Calculated properties

gaseous VEt3(OH), name: triethyl(hydroxo)vanadium by binary-encounter-Bethe (BEB) theory on Hartree-Fock orbitals with an ωB97M-V threshold (remark: not checked against measurements) => electron-impact ionisation rate coefficient for Maxwellian electrons at kT = 2 eV 5.3e-16 m³/s, electron-impact ionisation rate coefficient for Maxwellian electrons at kT = 3 eV 4e-15 m³/s, electron-impact ionisation rate coefficient for Maxwellian electrons at kT = 5 eV 2.6e-14 m³/s, electron-impact ionisation rate coefficient for Maxwellian electrons at kT = 10 eV 1.4e-13 m³/s
Al(CH3CH(CH2)CH3)3 adsorbed on Al/Ni-terminated NiAl(110) precovered with 1.8 acac per nm², 1.64 nm² cell, acac: acetylacetonate by rev-vdW-DF2 => net Bader charge of the adsorbate -0.25 e, work function shift upon adsorption 0.19 eV, upper end of the adsorbate's harmonic vibrational spectrum 3026 cm⁻¹
amorphous In-Ga-Zn oxide (In:Ga:Zn = 10:1:1), In atom (with a share of the trapped electrons; neighbours O at 2.18, 2.19 and 2.29 Å; H at 1.86 Å; nearest metal Ga at 2.76 Å; 1.4 Å from the defect) at an O vacancy with one H 2.5 Å away (charge -1; as H on metal; the missing O was bonded to 2 In and 1 Ga; the metals nearest to the vacant site are In at 1.4 Å, Ga at 1.6 Å, In at 2.2 Å, In at 3.2 Å and In at 3.5 Å) by DFT (r2SCAN) (remark: a learned potential made the glass; metals trap two of the electrons, and in HSE06 such forms are almost never as stable as charge +1) => change in atomic-sphere s occupancy Δn_s (same atom, with the defect minus without) 0.11
baddeleyite-type HfO₂, defect pair of the hafnium vacancy and interstitial lithium (V_Hf–Liᵢ), charge -1, atom: Li with 5 O at 1.94 to 2.30 Å, part of the defect by HSE06 ΔSCF on r2SCAN geometries (remark: such values missed their lab check, which had only other elements) => Li 1s core-level binding energy shift relative to substitutional Li on the Hf site in charge state -3 0.54 eV
initially bare Rh(100), after adsorbing 27.9 H per nm², reaction 1/2 H2(g) → H(surface), 1.15 nm² cell by RPBE//r2SCAN+rVV10 (remark: r2SCAN+rVV10 missed its lab check; r2SCAN+rVV10's magnetism here may be an artefact) => coverage-averaged reaction energy, 0 → this coverage -0.19 eV, average reaction energy from 20.9 per nm² to this coverage 0.02 eV
rutile SnO2 (space group P42/mnm), Cd on Sn's site, net spin 3 μB at charge +1 and 2 μB at charge 0, in a metastable form at charge 0 by DD-r2SCAN (remark: such values missed their lab check) => vertical emission energy for radiative capture of an electron by the defect in charge state +1 2.35 eV, vertical photoionization energy for electron emission from charge state 0 3.66 eV, vertical emission energy for recombination of a valence band hole with the defect in charge state 0 0.33 eV, vertical excitation energy from the VBM to the defect level, initial charge state +1 1.64 eV
α-Al2O3 (space group R-3c), interstitial Ta, charge 0, spin 1/2, about C1 symmetry, nucleus: O with 3 Al at 1.81 to 1.93 Å and 1 Ta at 2.18 Å, 2.18 Å from the atom with the most spin by PBEsol on HSE06 geometries (remark: the sign means little, as η is near 1) => ¹⁷O quadrupole coupling constant -1.31 MHz
Ni(CH₂CHCH₂)* → Ni(CH₂CHCH)* + H* on the Al-terminated Ni₂Al₃(101̄1) surface by optB88-vdW//rev-vdW-DF2 (remark: this method puts whole depositions too far uphill) => ΔE of reaction with adsorbates at infinite separation -0.06 eV
amorphous In-Zn oxide (In:Zn = 1:5), O atom (bonded to 1 In and 3 Zn; 3.44 Å from the defect) at interstitial H (charge -1; as a hydroxyl; nearest metals Zn at 2.4 Å, Zn at 2.4 Å, Zn at 2.7 Å, Zn at 2.7 Å and Zn at 3.0 Å) by DFT (r2SCAN) (remark: not checked against measurements; a learned potential made the glass; it may ionize in a larger cell; metals trap two of the electrons, and in HSE06 such forms are almost never as stable as charge +1; includes a lasting rearrangement of the glass; without the cell's charged background, about 0.2 eV higher per unit of positive charge; with the core hole its sign may differ) => initial-state O 1s core-level shift (CLS) from the mean O binding energy in the defect-free film 0.11 eV, initial-state O 1s core-level shift (CLS) from the same atom's binding energy in the pristine structure 0.13 eV
non-crystalline In-Zn oxide of metal composition In:Zn = 1:2, O atom (neighbours Zn at 1.99 Å (which has 5 O), Zn at 2.05 Å (4 O), In at 2.06 Å (4 O), Zn at 2.07 Å (5 O); 2.98 Å from the defect) at an O vacancy holding one H (charge +1; as H on metal; the missing O was bonded to 2 In and 2 Zn; nearest metals Zn at 1.9 Å, In at 2.3 Å, Zn at 2.6 Å, In at 2.7 Å and Zn at 3.1 Å) by DFT (r2SCAN) (remark: not checked against measurements; a learned potential made the glass; without the cell's charged background, about 0.2 eV higher per unit of positive charge; with the core hole its sign may differ) => initial-state O 1s core-level shift (CLS) from the mean O binding energy in the defect-free film 0.14 eV, initial-state O 1s core-level shift (CLS) from the same atom's binding energy in the pristine structure 0.31 eV
Ge_2O≡Ge• dangling bond with added SH, near the HfO₂/Ge(001) interface, 0.3 Å from the bottom HfO₂/Ge(001) interface (interface 2), on the Ge side by DFT (r2SCAN) (remark: one site in one model; one charge is only metastable; a lower structure may be missing; the passivant also bonds to other atoms; a nearby site is lower; a lower state of another sort isn't counted; the same calculation in HSE06 missed its lab check) => +2/0 CTL with respect to the VBM of Ge -0.09 eV
diamond (C), substitutional palladium atom (Pd_C), charge -2, spin 1, about C3v symmetry, nucleus: C with 4 C at 1.54 to 1.57 Å, 2.91 Å from the atom with the most spin, mean of 6 alike by PBEsol on HSE06 geometries => A_iso(¹³C) 5.90 MHz, axial component b of the carbon-13 hyperfine tensor (A∥ = a + 2b) 0.56 MHz, atomic spin population (Voronoi partitioning) 0.012 electrons
HfN (space group Fm3̄m), [111] tensile deformation with full transverse and shear relaxation by DFT (r2SCAN) (remark: past the first instability in r2SCAN) => stored elastic energy at 35% elongation 1229.3 meV/atom, stored elastic energy at 37.5% elongation 1388.3 meV/atom, stored elastic energy at 40% elongation 1551.9 meV/atom, stored elastic energy at 42.5% elongation 1717.8 meV/atom, stored elastic energy at 45% elongation 1884.3 meV/atom, stored elastic energy at 47.5% elongation 2049.4 meV/atom
additional N atom in a-W₂C, averaged over amorphous models, bottleneck saddle of the minimum-barrier percolation path by DFT (r2SCAN) (remark: a learned potential made the glass) => d_NN of N 1.92 Å, coordination of N 5.3
orthorhombic perovskite ZrPbO₃ (space group Pbam), boron at the zirconium position (B_Zr), Δμ_i = 0 for all elements, relative to the elemental phases by rev-vdW-DF2 with HSE06 band edges (remark: not checked against measurements) => defect formation energy at mid-gap 4.83 eV, most stable charge state with the Fermi level at midgap -1 e
SiH₂I₂(ads) → SiH₂I(ads) + I(ads) on Si-terminated tetragonal WSi₂(112), CH₃-precovered at 4.8 nm⁻², supercell area of 1.24 nm² by rev-vdW-DF2 (remark: this method missed its lab check on clean surfaces' barriers; the barrier may be too high, as the path starts above the reactants' lowest state; the surface itself rearranges; the layer rearranges into a higher form than its reference, and a lower one may exist) => E_TS − E_IS, with the adsorbed reactant as initial state 1.25 eV, energy of the activated complex relative to the reactant in the gas phase 0.92 eV
non-crystalline In–Ga–Zn oxide with [In]:[Ga]:[Zn] = 2:1:1, O atom (bonded to 2 In and 2 Ga; 2.57 Å from the defect) at an O vacancy with one H 2.1 Å away (charge -1; as H on metal; the missing O was bonded to 2 Ga and 1 Zn; the metals nearest to the vacant site are Ga at 1.6 Å, Zn at 1.9 Å, Ga at 1.9 Å, Ga at 2.7 Å and Zn at 3.4 Å) by LAK on r2SCAN geometries (remark: such values missed their lab check; a learned potential made the glass; it may ionize in a larger cell; metals trap two of the electrons, and in HSE06 such forms are almost never as stable as charge +1) => ¹⁷O C_Q -2.20 MHz
3R-MoS₂ (space group R3m), lithium at the molybdenum position (Li_Mo), dopant-favourable growth limit, (Δμ_Li, Δμ_Mo) = (-2.27, -2.97) eV with respect to the elements by r2SCAN+rVV10 with HSE06 band edges (remark: not checked against measurements) => E_f(q = +1, E_F = E_VBM) 4.05 eV, E_f(q = 0, E_F = E_VBM) 3.90 eV, E_f(q = -1, E_F = E_VBM) 4.16 eV, E_f(q = -2, E_F = E_VBM) 5.04 eV, defect formation energy at mid-gap 3.45 eV
gaseous ZrOI2, name: diiodooxozirconium by binary-encounter-Bethe (BEB) theory on G0W0 levels//ωB97X-D3(BJ) (remark: not checked against measurements) => electron-impact ionisation rate coefficient for Maxwellian electrons at kT = 2 eV 7.5e-16 m³/s, electron-impact ionisation rate coefficient for Maxwellian electrons at kT = 3 eV 5.7e-15 m³/s, electron-impact ionisation rate coefficient for Maxwellian electrons at kT = 5 eV 3.3e-14 m³/s, electron-impact ionisation rate coefficient for Maxwellian electrons at kT = 10 eV 1.5e-13 m³/s
bare InP(110), band of the Mo-Cl stretch of Cl bonded to Mo (one mode per cell) at the reacting site after the step MoO2Cl2 → MoO2Cl* + Cl*, 1.5 nm² cell by rev-vdW-DF2 (remark: the product may have lower forms) => band position (harmonic approximation) 436 cm⁻¹
HfSiO4 (space group I41/amd), Sc on Hf's site, in its lowest form at each charge by hybrid DFT (HSE06) (remark: not checked against measurements) => ΔV_rel (q = -1, E_F = E_V) 1.4 Å³, relaxation volume (charge state -1, electron reservoir at the CBM) -2.6 Å³, rate of change of the formation energy with equibiaxial tensile strain in (001), charge -1, Fermi level at the top of the valence band -13 meV/%, strain derivative of the defect formation energy under uniaxial tension along [100], charge state -1, Fermi level at the VBM -6 meV/%
monoclinic Ga₂O₃, defect pair of tin at the gallium position and an oxygen interstitial (Sn_Ga–Oᵢ), charge 0, spin 1/2, on the Ga site with 6 O at a mean 2.00 Å, about C1 symmetry, nucleus: Ga with 6 O at 1.93 to 2.10 Å, 2.77 Å from the atom with the most spin by hybrid DFT (HSE06) (remark: this charge is never the stable one) => C_Q(⁶⁹Ga) 15.5 MHz, asymmetry parameter η 0.55, atomic spin population (Voronoi partitioning) -0.003 electrons, net s-electron spin within the atom's projector augmented-wave sphere -0.001 electrons, p-projected spin magnetization within the atom's PAW sphere -0.002 electrons
anatase TiO2 (I41/amd) with Zr on 6.25% of the Ti sites (1.8×10²¹ cm⁻³), periodic array of neutral dopants, at the undoped r2SCAN lattice, no spin-orbit coupling by LAK on r2SCAN geometries (remark: the same calculation in HSE06 missed its lab check) => theoretical change in E_g with doping (host-like valence edge to host-like conduction edge) 0.056 eV
Si–O bond-breaking step in the wet etching of SiO₂ (modeled by the SiF₃-OSiH₃ cluster) by CH3COOH(aq), associative attack at 1 molar etchant, with 3 more water molecules included explicitly by ωB97M-V/SMD//B3LYP-D4 (remark: this method missed its lab check) => Gibbs free energy of the third intermediate (adduct) relative to the separated reactants at 25 °C 32.7 kJ/mol, ΔG(TS4) vs. separated reactants (Si–O cleavage, 25 °C) 50.1 kJ/mol, G_rel of the product complex (25 °C, reference: infinitely separated reactants) 31.0 kJ/mol
pristine C54 TiSi₂(001), Cl atom (bonded to Ti of the surface; one of 2 alike) of reacted SOCl2 (split into S (on Si and Ti), O (on Si and Ti) and 2 × Cl (on Ti)), adsorbed at a surface density of 0.64 × 10¹⁴ per cm² by r2SCAN ΔSCF on r2SCAN+rVV10 geometries (remark: its lab check passed, but had no case like this; the thin slab distorts; the surface is metastable, as it has a lower form; other products may be lower) => Cl 2p3/2 binding energy (referenced to the Fermi level, calibrated to one measured line) 197.94 eV
GaN, defect pair of scandium at the gallium position and the gallium vacancy (Sc_Ga–V_Ga), charge -1, spin 1, about Cs symmetry, nucleus: Ga with 4 N at 1.92 to 1.95 Å, 1.92 Å from the atom with the most spin, mean of 2 alike by r2SCAN on HSE06 geometries (remark: the isotropic part lacks core polarization; in a test radical the isotropic part was over 25% off the all-electron value) => Fermi contact term for ⁶⁹Ga -52.2 MHz, anisotropic part (A∥ − a_iso)/2 of the ⁶⁹Ga hyperfine interaction 0.54 MHz
Ge, substitutional mercury atom (Hg_Ge), at the measured lattice, charge -1, spin 1/2, about Cs symmetry, nucleus: Ge with 4 Ge at 2.44 to 2.45 Å, 3.94 Å from the atom with the most spin by r2SCAN on HSE06 geometries (remark: probably depends on the cell's size; sensitive to the k-mesh) => atomic spin population (Voronoi partitioning) 0.023 electrons
entrance-channel complex of the gas-phase CoCl₂ + SiHCl₃ → Co(SiCl₃)Cl + HCl silylation, 2S + 1 = 4 by ωB97X-D3(BJ) => r(Co–Cl) of the scissile bond 2.17 Å, Mayer bond order of the reaction's scissile Co–Cl bond 0.91, r(H–Si) of the scissile bond 1.46 Å, Mayer bond order of the reaction's scissile H–Si bond 0.95, r(Co–Si) for the bond made in the reaction 3.10 Å, Mayer bond order of the new Co–Si bond made by the reaction 0.05
gaseous AlOCl2, name: dichlorooxoaluminium by binary-encounter-Bethe (BEB) theory on G0W0 levels//ωB97X-D3(BJ) (remark: not checked against measurements) => electron-impact ionisation rate coefficient for Maxwellian electrons at kT = 2 eV 1.1e-16 m³/s, electron-impact ionisation rate coefficient for Maxwellian electrons at kT = 3 eV 1.3e-15 m³/s, electron-impact ionisation rate coefficient for Maxwellian electrons at kT = 5 eV 1.1e-14 m³/s, electron-impact ionisation rate coefficient for Maxwellian electrons at kT = 10 eV 6.5e-14 m³/s
the reaction Cu(hfac)2* → Cu(CF3C(O)CC(CF3)O)(hfac)* + H* on Al-terminated θ-CuAl2(001) precovered with 1.6 CH3CH(CH2)CH3 per nm², 1.83 nm² cell, hfac: hexafluoroacetylacetonate by r2SCAN+rVV10//rev-vdW-DF2 (remark: the same calculation in rev-vdW-DF2 missed its lab check on clean surfaces' barriers; the layer has a lower arrangement that the search missed; the surface itself rearranges; the layer rearranges into a lower form than its reference) => energy of the activated complex relative to the reactant in the gas phase -4.00 eV, TS energy shift, covered minus clean surface, gas-referenced -0.09 eV
Si–Si scission by aqueous NH₄⁺/HF₂⁻ in Si(SiH₃)₂F-SiH₃ (Si cluster model), 3 more waters included explicitly, 1 mol dm⁻³ etchant with its components already associated, proceeds associatively by PBE0-D3(BJ)/SMD//B3LYP-D4 (remark: this method missed its lab check) => ΔG(separated reactants → reactant complex) at 25 °C 19.4 kJ/mol, free energy ΔG of the reaction intermediate referenced to infinitely separated reactants (adduct, 25 °C) 24.8 kJ/mol, G_rel of TS2 (Si–Si scission + 2 H transfers, 25 °C, zero at isolated reactants) 94.1 kJ/mol, G_rel of the product complex (25 °C, reference: infinitely separated reactants) -63.8 kJ/mol
amorphous Ga-Zn oxide (Ga:Zn = 1:2), Zn atom (bonded to 4 O; 2.08 Å from the defect) at an O vacancy with one H 3.8 Å away (charge -1; as H on metal; the missing O was bonded to 2 Ga and 1 Zn; the metals nearest to the vacant site are Zn at 1.7 Å, Ga at 1.8 Å, Zn at 2.1 Å, Zn at 2.4 Å and Zn at 2.8 Å) by LAK on r2SCAN geometries (remark: such values missed their lab check; a learned potential made the glass; metals trap two of the electrons, and in HSE06 such forms are almost never as stable as charge +1) => nuclear quadrupole coupling constant C_Q of ⁶⁷Zn 11.6 MHz